DFT results

formula & case & method & remark & binding energy to the wall (positive if they attract) [eV] & size of its energy difference between the two domains [eV] \\
\hline
Yb in place of Ga at the 180° domain wall on (21-30) in wurtzite GaN & an IDB* with a kink every 2½ cells, whose step moves those kinks, charge 0, one defect per 87 Å² of wall & r²SCAN+rVV10 & not checked against measurements & 0.121 & 0.000 \\
Lu in place of Hf at the 180° domain wall on (010) in polar orthorhombic (Pca21) Hf0.5Zr0.5O2 & with the tetragonal pattern reversed and the polar layers in register, which is locally Pbca, cations ordered in planes that alternate along c, charge -1, defect at (0, 0, 0) of the non-polar parent's cell, one defect per 53 Å² of wall & HSE06 on r²SCAN+rVV10 geometries & not checked against measurements; uncorrected for its images' field, which can attract the wall & 0.041 & 0.000 \\
substitutional N on the O site at the (101)-oriented head-to-tail 90° domain wall of tetragonal PbTiO$_3$ & q = -1, defect site (0.5, 0, 0.5) in the nonpolar parent cell, 89 Å² of wall per defect & PBEsol on r²SCAN+rVV10 geometries & not checked against measurements; the periodic cell distorts the wall's potential step; uncorrected for its images' field, which can attract the wall & 0.048 & 0.000 \\
Gd substituting for Hf at the 180° domain wall on (110) in ferroelectric orthorhombic (Pca2_1) Hf$_{0.5}$Zr$_{0.5}$O$_2$ & tetragonal sense reversed at the wall, polar layers in step, cation planes alternating along c, q = -1, defect at (0, 0, 0) of the non-polar parent cell, 74 Å²/defect of wall & HSE06 on r²SCAN+rVV10 geometries & not checked against measurements; uncorrected for its images' field, which can attract the wall & 0.053 & 0.000 \\